Crystal & Space group & System & Method & Remark & Result \\
\hline
phenacite-type Ge3N4(11-20) surface & - & terminated by a half-occupied layer of N over Ge, from the bulk band edges & r2SCAN meta-GGA & - & ionization energy 6.4 eV \\
HgMg2Se3 & Cc & Se-on-Hg antisite defect, in the growth that favours it most & r2SCAN+rVV10 with HSE06 band edges & further charges may be stable & formation energy with Fermi level in mid gap 1.64 eV \\
Ba3Al2Si2 & Immm & (013) surface, ending in Ba over Al & r2SCAN meta-GGA & - & surface energy 0.7 J/m² \\
SrPtIn4 & Cmcm & (100) surface, ending in SrPtIn4 over SrPtIn4 & r2SCAN meta-GGA & - & outer atoms move out from slab middle (Pt) -0.18 Å; outer atoms move out from slab middle (Sr) 0.06 Å \\
Ti5B6(001) surface & Cmmm & terminated by Ti2B4 over Ti3B2 & r2SCAN meta-GGA & - & work function 4.4 eV \\
AgMg2InSe4 & Cm & In on Mg's site, site 2a at 0.23 0 0.58, in the growth that favours it most & r2SCAN+rVV10 with HSE06 band edges & - & formation energy with Fermi level at valence band top (charge +1) -0.56 eV; formation energy with Fermi level at valence band top (charge 0) 0.58 eV \\
GaAgSeS(11-1) surface & Cc & terminated by Se over Ga, from the bulk band edges & HSE06 hybrid DFT & - & ionization energy 6.2 eV \\
CdAg2SiS4 & Pmn21 & P incorporated on the Si sublattice, in the growth that favours it most & r2SCAN with HSE06 band edges & further charges may be stable & formation energy with Fermi level at valence band top (charge +1) -0.43 eV; formation energy with Fermi level at valence band top (charge -1) 3.11 eV \\